First-principles data

Calculations on La$_5$Zn$_2$N$_2$ in Ima2 with r2SCAN+rVV10 yield a plasma energy of 1.85 eV, a Fermi velocity v$_F$ (rms) of 2.31 ×10⁵ m/s, a ρλ of 36.4 ×10⁻¹⁶ Ω m², an ω$_p$,min of 1.15 eV, a Drude plasma energy (maximum over directions) of 2.28 eV and a ρλ product along the best axis of 26.3 ×10⁻¹⁶ Ω m². With r2SCAN, we obtain for GaAl5 in Cmmm a plasma energy of 11.27 eV, a Fermi velocity v$_F$ (rms) of 14.5 ×10⁵ m/s, a ρλ of 5.95 ×10⁻¹⁶ Ω m², an ω$_p$,min of 10.81 eV, a Drude plasma energy (maximum over directions) of 11.57 eV and a ρλ product along the best axis of 5.66 ×10⁻¹⁶ Ω m². With r2SCAN, we obtain for Hf$_2$Rh$_2$Ag in P4/mbm a plasma energy of 3.72 eV, a Fermi velocity v$_F$ (rms) of 3.80 ×10⁵ m/s, a ρλ of 14.9 ×10⁻¹⁶ Ω m², an ω$_p$,min of 2.95 eV, a Drude plasma energy (maximum over directions) of 4.05 eV and a ρλ product along the best axis of 13.2 ×10⁻¹⁶ Ω m². With r2SCAN, we obtain for Sc4SiN2S in P-6m2 a plasma energy of 3.40 eV, a Fermi velocity v$_F$ (rms) of 4.81 ×10⁵ m/s, a ρλ of 20.9 ×10⁻¹⁶ Ω m², an ω$_p$,min of 0.85 eV, a Drude plasma energy (maximum over directions) of 4.12 eV and a ρλ product along the best axis of 14.3 ×10⁻¹⁶ Ω m². With r2SCAN, we obtain for YCuSb$_2$ in P4/nmm a plasma energy of 5.04 eV, a Fermi velocity v$_F$ (rms) of 8.61 ×10⁵ m/s, a ρλ of 19.8 ×10⁻¹⁶ Ω m², an ω$_p$,min of 2.16 eV, a Drude plasma energy (maximum over directions) of 5.98 eV and a ρλ product along the best axis of 14.7 ×10⁻¹⁶ Ω m². With r2SCAN, we obtain for Mg$_2$ZrCu$_9$ in R$\bar{3}$m a plasma energy of 4.22 eV, a Fermi velocity v$_F$ (rms) of 4.14 ×10⁵ m/s, a ρλ of 12.7 ×10⁻¹⁶ Ω m², an ω$_p$,min of 4.07 eV, a Drude plasma energy (maximum over directions) of 4.49 eV and a ρλ product along the best axis of 10.8 ×10⁻¹⁶ Ω m². With r2SCAN, we obtain for GdRh3Si2 in P6/mmm a plasma energy of 4.87 eV, a Fermi velocity v$_F$ (rms) of 7.76 ×10⁵ m/s, a ρλ of 17.5 ×10⁻¹⁶ Ω m², an ω$_p$,min of 2.78 eV, a Drude plasma energy (maximum over directions) of 7.45 eV and a ρλ product along the best axis of 8.12 ×10⁻¹⁶ Ω m². With r2SCAN, we obtain for CaYSc in C2/m a plasma energy of 1.50 eV, a Fermi velocity v$_F$ (rms) of 1.71 ×10⁵ m/s, a ρλ of 43.0 ×10⁻¹⁶ Ω m², an ω$_p$,min of 0.95 eV, a Drude plasma energy (maximum over directions) of 1.81 eV and a ρλ product along the best axis of 31.8 ×10⁻¹⁶ Ω m². With r2SCAN+U, we obtain for quadruple perovskite CaCu$_3$Fe$_4$O$_{12}$ in Im$\bar{3}$ a plasma energy of 0.99 eV, a Fermi velocity v$_F$ (rms) of 2.09 ×10⁵ m/s, a ρλ of 109 ×10⁻¹⁶ Ω m² and a current spin polarization of 100 %. With r2SCAN+rVV10, we obtain for YbMg$_2$Bi$_2$ in P$\bar{3}$m1 a plasma energy of 0.40 eV, a Fermi velocity v$_F$ (rms) of 1.90 ×10⁵ m/s, a ρλ of 781 ×10⁻¹⁶ Ω m², an ω$_p$,min of 0.23 eV, a Drude plasma energy (maximum over directions) of 0.46 eV and a ρλ product along the best axis of 636 ×10⁻¹⁶ Ω m². With r2SCAN, we obtain for CrZn$_5$ in Cmmm a plasma energy of 4.73 eV, a Fermi velocity v$_F$ (rms) of 6.07 ×10⁵ m/s, a ρλ of 14.4 ×10⁻¹⁶ Ω m², an ω$_p$,min of 4.33 eV, a Drude plasma energy (maximum over directions) of 5.28 eV and a ρλ product along the best axis of 12.6 ×10⁻¹⁶ Ω m². With r2SCAN, we obtain for Co3CuSb12 in R-3 a plasma energy of 2.19 eV, a Fermi velocity v$_F$ (rms) of 4.04 ×10⁵ m/s, a ρλ of 43.4 ×10⁻¹⁶ Ω m², an ω$_p$,min of 2.02 eV, a Drude plasma energy (maximum over directions) of 2.26 eV and a ρλ product along the best axis of 40.0 ×10⁻¹⁶ Ω m².